First-principles data

- InGaZnO4 (P2/m), Mg on Zn's site next to interstitial F, with its cations ordered, net spin 2 μB at charge +1 and 1 μB at charge 0, in a metastable form at charge 0: DD-r2SCAN (remark: the same atoms are lower as another defect; the spin is unsure; from an extrapolated curve; such values missed their lab check) reorganization energy in charge state +1, from the optimized geometry of charge state 0 1.24 eV, HR factor, q = +1, starting at the q = 0 geometry 41
- wurtzite GaN (No. 186), complex of an As dopant on a N site and a vacancy on the N sublattice, net magnetization 1 μB (q = 0), 0 μB (q = -1): HSE06 (remark: such values missed their lab check) reorganization energy in charge state 0, from the optimized geometry of charge state -1 0.69 eV, HR factor, q = 0, starting at the q = -1 geometry 23, effective vibrational energy ħΩ of the charge 0 state along the 0/-1 configuration coordinate 25 meV, reorganization energy in charge state -1, from the optimized geometry of charge state 0 0.69 eV, HR factor, q = -1, starting at the q = 0 geometry 21, effective vibrational energy ħΩ of the charge -1 state along the 0/-1 configuration coordinate 28 meV